DFT results

ordered NaIn$_{0.5}$Ga$_{1.5}$I$_3$ (space group No. 12); r²SCAN+rVV10; magnitude of e²qQ/h at the In site: 36.1 MHz; highest nuclear quadrupole resonance frequency of indium: 5.89 MHz
RbAs$_4$O$_6$I (space group No. 191); r²SCAN+rVV10; magnitude of e²qQ/h at the As site: 182 MHz; highest nuclear quadrupole resonance frequency of arsenic: 91.1 MHz; EFG V$_{zz}$ (O): 10.3 ×10²¹ V/m²; EFG asymmetry parameter η at the O site: 0.84; magnitude of e²qQ/h at the O site: 6.39 MHz; highest nuclear quadrupole resonance frequency of oxygen: 1.73 MHz
Ca2Pd4Ge3Bi (space group P-4m2); r²SCAN; magnitude of e²qQ/h at the Bi site: 425 MHz; highest nuclear quadrupole resonance frequency of bismuth: 70.8 MHz
La$_2$MgZn$_4$Ge$_3$ (space group No. 115); r²SCAN; magnitude of e²qQ/h at the Mg site: 11.6 MHz; highest nuclear quadrupole resonance frequency of magnesium: 3.48 MHz